r2SCAN+rVV10 run on Zr5Si3(10-10) [P63/mcm] deposited on tungsten disulfide (0001) [P63/mmc] finished: shortest interatomic distance across the interface = 2.56 angstrom, interface dipole barrier = -0.83 eV
r2SCAN+rVV10 run on magnesium(0001) [P63/mmc] deposited on boron suboxide (0001) [R-3m] (remark: this method failed a lab check: work of separation) finished: interface separation energy = 2.48 J m-2